According to r2SCAN, SrGe4O9 (space group P321, #150) has a density of 4.87 g/cm3, an energy relative to the most stable decomposition products of -7 meV atom⁻¹ and a cohesive energy per atom of 5.14 eV atom⁻¹.

According to r2SCAN, ZrO2 (zirconia) (space group P-43m, #215) has a net magnetic moment μ of 0.00 μ_B/atom.

At the r2SCAN level, CaIn7 (space group Fm-3m, #225) shows a bulk resistivity at room temperature of 22.4 μΩ-cm.

At the anisotropic Eliashberg theory in r2SCAN level, La3NiGa10 (space group Immm, #71) (spin-orbit: if heavy) shows a r2SCAN superconducting critical temperature from the anisotropic Eliashberg equations with any spin–orbit coupling (SOC) correction applied of 0.0 K.

At the r2SCAN+rVV10 level, the (103) facet of ordered Mg0.5Hg0.5SnP2 (space group I-4, #82) (remark: may be polar) shows a surface energy of 0.85 J m⁻².

At the r2SCAN with independent particles and HSE06's gap, where absorption reaches 1 per μm level, CaSb2Te4 (space group R-3m, #166) shows a photon energy at which the absorption coefficient reaches 1 μm⁻¹ of 0.74 eV.

At the r2SCAN level, MgTa3Fe8 (space group P3m1, #156) shows a net magnetic moment μ of 1.28 μ_B/atom.

According to r2SCAN+DMFT at 600 K, InIrO4 (space group P21/c, #14) (remark: with mostly assumed scattering) has a κel (DMFT, PM phase, T = 600 K) of 8.3 W/m-K.